gas-phase reaction GaH2(NEtMe) → GaH2(NHMe) + C2H4; PBE0-D3(BJ) (remark: not checked against measurements); ΔrH(298 K) 91.0 kJ mol⁻¹; molar reaction entropy Δ_rS_m at 298 K and 1 bar 158 J/(mol K)
gas-phase reaction Al(CH3CH(CH2)CH3)Br2 → AlBr2 + CH3CH(CH2)CH3; optB88-vdW//PBE0-D3(BJ) (remark: not checked against measurements); heat of reaction, ΔH, at 298 K 302.6 kJ mol⁻¹
gas-phase reaction TiBr4 + H2S → TiBr3(SH) + HBr; PBE0-D3(BJ) (remark: not checked against measurements); ΔrH(298 K) 53.0 kJ mol⁻¹; molar reaction entropy Δ_rS_m at 298 K and 1 bar 20 J/(mol K)
the gas-phase reaction Ir(MeCp)(C2H4)2 + H2 → IrH(C2H4)2 + MeCpH; ωB97M(2)//PBE0-D3(BJ) (remark: not checked against measurements); ΔrH(298 K) 225.0 kJ mol⁻¹
gas-phase reaction Si(CH3)2(N(CH3)2)2 + Si(NH2)4 → Si(CH3)2(NH2)(N(CH3)2) + Si(NH2)3(N(CH3)2), second reactant: a molecular model of an amino group; surface modeled: silicon nitride; ωB97M-V//ωB97X-D3(BJ) (remark: not checked against measurements); reaction enthalpy ΔH_r (298 K) 5.7 kJ mol⁻¹; free enthalpy of reaction Δ_rG at 100 °C and 1 bar -2.4 kJ mol⁻¹; free enthalpy of reaction Δ_rG at 200 °C and 1 bar -4.8 kJ mol⁻¹; free enthalpy of reaction Δ_rG at 300 °C and 1 bar -7.3 kJ mol⁻¹; free enthalpy of reaction Δ_rG at 400 °C and 1 bar -9.8 kJ mol⁻¹
gas-phase reaction TeH(OEt) → TeH2 + MeCHO; r2SCAN-D4//PBE0-D3(BJ) (remark: not checked against measurements); ΔrH(298 K) 2.6 kJ mol⁻¹
gas-phase reaction SeEt2 + HF → SeEtF + C2H6; PBE0-D3(BJ) (remark: not checked against measurements); ΔrH(298 K) 61.8 kJ mol⁻¹; molar reaction entropy Δ_rS_m at 298 K and 1 bar 23 J/(mol K)
gas-phase reaction HfI4 + Si(NH2)4 → Hf(NH2)I3 + SiI(NH2)3, second reactant: a molecular model of an amino group; surface modeled: silicon nitride; CCSD(T)//ωB97X-D3(BJ) (remark: not checked against measurements; the pair has a much lower bound form, so the molecule may stay on the site instead); reaction enthalpy ΔH_r (298 K) 44.1 kJ mol⁻¹
gas-phase reaction Ta(NtBu)(NEtMe)3 + H2O → Ta(NtBu)(NEtMe)2(OH) + HNEtMe; ωB97M(2)//PBE0-D3(BJ) (remark: not checked against measurements); ΔrH(298 K) -44.7 kJ mol⁻¹
bimolecular gas-phase exchange MoO2I2 + AlH3 → MoH(O)2I + AlH2I; PW6B95-D3(BJ)//ωB97X-D3(BJ) (remark: not checked against measurements); reaction enthalpy ΔH_r (298 K) -13.5 kJ mol⁻¹
the gas-phase reaction Si(CH3)3(N(C(CH3)(NCH3))(CH3)) → Si(CH3)(N(C(CH3)(NCH3))(CH3)) + C2H6; PBE0-D3(BJ) (remark: not checked against measurements); heat of reaction, ΔH, at 298 K 159.9 kJ mol⁻¹; ΔrS at 298 K, 1 bar 165 J/(mol K)
gas-phase reaction ZrH4 + H2O → ZrH3(OH) + H2; r2SCAN-D4//PBE0-D3(BJ) (remark: not checked against measurements); ΔrH(298 K) -208.8 kJ mol⁻¹
the gas-phase reaction AlBr3 + H2O → AlBr2(OH) + HBr; ωB97M-V//PBE0-D3(BJ) (remark: not checked against measurements); ΔrH(298 K) 14.7 kJ mol⁻¹; ΔG_r at 298 K and 1 bar 12 kJ mol⁻¹; ΔG_r at 500 K and 1 bar 8 kJ mol⁻¹; ΔG_r at 700 K and 1 bar 5 kJ mol⁻¹
gas-phase reaction MoO2Br2 + Si(NH2)4 → MoO(NHSi(NH2)3)(OH)Br2, second reactant: a molecular model of an amino group; surface modeled: silicon nitride; PW6B95-D3(BJ)//ωB97X-D3(BJ) (ωB97X-V for some structures) (remark: not checked against measurements; the new group bends back onto the metal, which a surface may not allow); reaction enthalpy ΔH_r (298 K) -38.1 kJ mol⁻¹
the gas-phase protolysis ScCl3 + (CH3)3CNH2 → Sc((CH3)3CNH)Cl2 + HCl; ωB97M-V//ωB97X-D3(BJ) (remark: this method missed its lab check on transition metals' reaction enthalpies); reaction enthalpy ΔH_r (298 K) 84.2 kJ mol⁻¹; free enthalpy of reaction Δ_rG at 100 °C and 1 bar 93.7 kJ mol⁻¹; free enthalpy of reaction Δ_rG at 200 °C and 1 bar 96.5 kJ mol⁻¹; free enthalpy of reaction Δ_rG at 300 °C and 1 bar 99.2 kJ mol⁻¹; free enthalpy of reaction Δ_rG at 400 °C and 1 bar 101.9 kJ mol⁻¹
gas-phase reaction CH3CH(CH3)NCCHNC(CH3)CH3 → CH3C(CH3)NCHCNH + CH3CHCH2; ωB97M(2)//PBE0-D3(BJ) (remark: not checked against measurements); heat of reaction, ΔH, at 298 K 91.3 kJ mol⁻¹